Simulation summary

- AsFeTi (Pnma, #62): r²SCAN ρ_calc 7.00 g/cc, energy above the lowest-energy combination of other phases 38 meV per atom, cohesive energy per atom 4.74 eV atom⁻¹, DOS at E_F 0.50 per eV per atom
- FeO4P (Cmcm, #63): r²SCAN+U ρ_calc 3.85 g/cc, energy above the lowest-energy combination of other phases -21 meV per atom; vs measured: density = 3.84 g/cm³ (FeO4P-II (high-pressure phase))
- CoLaNSi (P4/nmm, #129): r²SCAN ρ_calc 6.62 g/cc, energy above the lowest-energy combination of other phases -75 meV per atom, cohesive energy per atom 5.65 eV atom⁻¹, DOS at E_F 0.36 per eV per atom
- MgMnO4 (Cmcm): r²SCAN+U ρ_calc 3.33 g/cc, energy above the lowest-energy combination of other phases 256 meV per atom, DOS at E_F 0.16 per eV per atom
- SeTe7Zn8 (F-43m, #216): r²SCAN+rVV10 ρ_calc 5.66 g/cc, energy above the lowest-energy combination of other phases 11 meV per atom, cohesive energy per atom 2.65 eV atom⁻¹
- Ga4GeSb2Te (I-4): r²SCAN+rVV10 ρ_calc 5.50 g/cc, energy above the lowest-energy combination of other phases 5 meV per atom, cohesive energy per atom 3.25 eV atom⁻¹
- Al3LiRh (Cmcm, #63): r²SCAN+rVV10 ρ_calc 4.59 g/cc, energy above the lowest-energy combination of other phases 9 meV per atom, cohesive energy per atom 4.33 eV atom⁻¹, DOS at E_F 0.23 per eV per atom
- As2CaO6 (P-31m, #162): r²SCAN ρ_calc 4.59 g/cc, energy above the lowest-energy combination of other phases -73 meV per atom, cohesive energy per atom 4.70 eV atom⁻¹
- C5Nb5Ti (Cm, #8): r²SCAN ρ_calc 7.18 g/cc, energy above the lowest-energy combination of other phases -23 meV per atom, cohesive energy per atom 7.58 eV atom⁻¹, DOS at E_F 0.30 per eV per atom
- CuHgMn2O6 (C2/m, #12): r²SCAN+U ρ_calc 5.46 g/cc, energy above the lowest-energy combination of other phases 31 meV per atom
- CuLaMg4 (P-62m, #189): revTPSS ρ_calc 3.62 g/cc, DOS at E_F 0.71 per eV per atom
- N3Y2Zr2 (R-3m, #166): r²SCAN ρ_calc 6.22 g/cc, energy above the lowest-energy combination of other phases 52 meV per atom, cohesive energy per atom 6.52 eV atom⁻¹, DOS at E_F 0.44 per eV per atom